{"compound": "Li₂VAlO₄(1 0 0) surface", "space_group": "Pmmn, no. 59", "system": "film 8.1 angstroms in thickness", "method": "PBEsol", "mean NN distance [Å]": 1.853, "film thickness measured between the outermost atomic centers [Å]": 6.328, "smallest interatomic separation [Å]": 1.764}
{"compound": "Al₂B₃N₅(1 0 0) surface", "space_group": "C2, no. 5", "system": "film 6.3 angstroms in thickness", "method": "PBEsol", "mean NN distance [Å]": 1.534, "film thickness measured between the outermost atomic centers [Å]": 5.142, "smallest interatomic separation [Å]": 1.442}